{"formula": "Ba₂Pd₆InB", "sg": "Fm3̄m, no. 225", "xc": "r2SCAN meta-GGA", "average volume per atom [Å^3/atom]": 22}
{"formula": "Cu₇O₃", "sg": "Pmmm, no. 47", "xc": "r2SCAN meta-GGA", "remark": "the magnetic order is undecided", "largest site-resolved magnetic moment [μB]": 0.61, "saturation magnetisation μ_0M_s [T]": 0.01, "magnitude of the spin polarization at the Fermi level [%]": 3, "energy of the lowest non-ferromagnetic order relative to the ferromagnetic state [meV per magnetic atom]": -30}
{"formula": "(H3O)LiSO4", "sg": "Pna21", "case": "(001) surface", "xc": "r2SCAN meta-GGA", "surface formation energy [J/m^2]": 0.3}
{"formula": "TiSbTe₄", "sg": "P3, no. 143", "xc": "r2SCAN+rVV10", "mass per unit volume [g cm⁻³]": 6.11, "ΔE vs. competing phases [meV atom⁻¹]": 26, "atomisation energy per atom [eV atom⁻¹]": 3.40, "DOS at EF [per eV per atom]": 0.30}